DFT results

vdW-DF2 run on Ba₂LaRuO₆ (space group R3̄, #148), tantalum dopant on a barium site (TaBa), site fraction 1/6 (remark: doubtful: it includes the strain energy of another functional's geometry) finished: substitution energy E_sub = 0.60 eV
r2SCAN+rVV10 run on RbKPb₂I₆ (space group R3, #146), neutral potassium self-interstitial (Kᵢ), 30-atom simulation cell, with respect to the elemental phases finished: formation energy = -0.78 eV
WC run on infinite-layer SrCuO2 (space group P4/mmm) finished: density of electronic states g(E) within roughly 0.4 eV on either side of the Fermi level = 0.218 states/eV per atom
MACE-MPA-0 (machine-learned potential) run on Ca₃Mg₃Pd₅AuGa₆ (space group P31m, #157), pair in the far arrangement finished: E(pair) − E(isolated defects) = -0.010 eV
HSE run on Hf2Zr2TiN5 (space group I4mm), neutral Zr-on-Hf antisite (site 1 of 2), 50-atom cell, from the pure elements (remark: doubtful: it includes the strain energy of another functional's geometry) finished: formation energy = -0.21 eV
HSEsol run on MgInBi (space group F-43m), (110) surface, 5.0 Å film finished: ionization potential = 3.74 eV
mBEEF run on Cu3Au-type TiPt₃, gold dopant on a platinum site (AuPt), site fraction 1/24 finished: density of electronic states g(E) within roughly 0.4 eV on either side of the Fermi level = 0.775 states/eV per atom
GGA-PBEsol run on (110) Hf₅MnFe₄ surface (space group P4/mmm, #123), film thickness 6.6 Å finished: E_vac − E_F = 4.35 eV
r²SCAN run on Sr₄RuFe₃O₁₂ (space group P4/mmm, #123) (remark: doubtful) finished: density of electronic states g(E) within roughly 0.4 eV on either side of the Fermi level = 0.152 states/eV per atom
r²SCAN run on Fe5Co6Al (space group C2/m) finished: length of lattice vector a = 6.954 Å, b lattice parameter = 12.05 Å, lattice parameter c = 4.014 Å, crystal density = 7.970 g cm⁻³, mean nearest-neighbour distance = 2.445 Å, average distance from Al to its 14 nearest neighbors = 2.633 Å
N12 run on HfZr₂ (space group P6/mmm, #191), neutral vacant zirconium site (VZr), 36-atom host supercell, Zr-rich regime (remark: doubtful: it includes the strain energy of another functional's geometry) finished: formation energy = 2.80 eV
BEEF-vdW run on NbWMo₂ (space group Fm3̄m, #225), neutral molybdenum-on-tungsten antisite defect (MoW), 32-atom simulation cell, with respect to the elemental phases (remark: doubtful: it includes the strain energy of another functional's geometry) finished: formation energy = 0.07 eV
r²SCAN run on (112̄0) VPd₂Au surface (space group R3m, #160), film thickness 5.5 Å (remark: doubtful) finished: specific surface energy = 1.51 J m⁻²
r²SCAN run on TaMo₂Si₄ (space group Amm2, #38) finished: V/N = 14.1 Å^3/atom
r²SCAN run on Pb₄SnS₃Se₂ (space group Cm, #8), chlorine dopant on a selenium site (ClSe) (next to 6 Pb), site fraction 1/6 finished: length of lattice vector a = 14.06 Å, b lattice parameter = 4.263 Å, lattice parameter c = 10.57 Å, ⟨d_NN⟩ (dopant site, 6-fold coordination) = 3.164 Å, volumetric strain based on volume per atom = 0.074 %
WC run on (112̄0) TaNiCu surface (space group P6̄m2, #187), film thickness 10.3 Å (remark: doubtful: it includes the strain energy of another functional's geometry) finished: specific surface energy = 2.93 J m⁻²